Computed values

Task: estimate the r2SCAN+rVV10 result for monoclinic Sn2Te2Se (C2/m, monoclinic).
Answer: a-axis length 7.217 Å, unit-cell edge length b 4.167 Å, lattice parameter c 10.20 Å, mass density 6.370 g/cm3, mean NN distance 2.941 Å and average nearest-neighbor distance around Se (CN = 6) 2.978 Å